Calculated properties

C2GaNb4S (#187) was studied in r²SCAN, where its interband ε2 at 0.5 eV equals 71, its interband ε2 at 0.75 eV equals 68, its interband ε2 at 1 eV equals 54, its interband ε2 at 1.25 eV equals 29, its interband ε2 at 1.5 eV equals 26 and its interband ε2 at 2 eV equals 15.
Within r²SCAN, CaCu3Ga2 (#63) is found to have a shortest Cu–Ga bond length of 2.44 angstrom, a nearest-neighbour Cu–Cu distance of 2.45 angstrom and a shortest Ca–Cu bond length of 3.07 angstrom.